Compound, System, Method, Remark, E_kin(atom)/E_kin(mode) for one P at 2.30 Å from the defect P, E_kin(atom)/E_kin(mode) for one P at 2.31 Å from the defect P, E_kin(atom)/E_kin(mode) for one P at 2.25 Å from the defect P, Fraction of the mode's kinetic energy localized on the defect's Mg atom, Mode KE fraction on one P (2.55 Å from defect Mg), Kinetic energy distribution (KED) fraction for one indium atom in the vicinity of the defect
zinc-blende InP, "P_In–Mg_In pair, charge 0, C1 symmetry, local vibrational mode: the 6th highest of 12 found about its light atoms, mostly of atoms other than the defect's P and Mg, in a phonon gap", r2SCAN, further local modes may be missing, 0.41, 0.26, 0.10, 0.03, 0.03, 0.03